crystal & system & theory & remark & heaped or upright minus flat-lying energy difference [eV] \\
\hline
6-atom Mn cluster on the Ir(111) surface & non-reacted adsorption configuration & RPBE & the same calculation in r2SCAN+rVV10 missed its lab check; the heaped form may be barely stable, or a saddle & 1.17 \\
a 2-atom Zn cluster on Ti(0001) & unreacted with the surface & RPBE & the same calculation in r2SCAN+rVV10 missed its lab check; the slab's magnetism may be an artefact & 0.96 \\
Mg_3 on the (101) face of α-cristobalite SiO2, single silanol number 4.9 OH/nm² & non-reacted adsorption configuration & r²SCAN+rVV10 & this method missed its lab check; may include a change of the surface itself & 0.10 \\
Fe2 on S-deficient monolayer MoS2 (freestanding, one S vacancy per 16 top S sites) & non-reacted adsorption configuration & r²SCAN+rVV10 & this method missed its lab check; only one of the forms has an atom in the vacancy; its magnetic state differs between methods & 2.16 \\
a 3-atom Bi cluster on β-Si3N4(10-10) with 4.5 NH2 and 4.5 NH per nm² & unreacted with the surface & GGA-PBEsol & the same calculation in r2SCAN+rVV10 missed its lab check & -0.17 \\
cluster of 3 Nb atoms on Si(111) with each top Si atom bonded to one CH3 & non-reacted adsorption configuration & r²SCAN+rVV10 & this method missed its lab check; rests on an intact structure that is metastable against reacting with the surface & 0.21 \\
a 3-atom Re cluster on bare TiC(100) & unreacted with the surface & r²SCAN+rVV10 & this method missed its lab check & 2.46 \\
a 6-atom Ti cluster on bare rutile TiO2(110) & unreacted with the surface & r²SCAN+rVV10 & this method missed its lab check; a larger cell may hold a lower, longer shape; rests on an intact structure that is metastable against reacting with the surface; depends on the slab's thickness; the flat form isn't level & -0.03 \\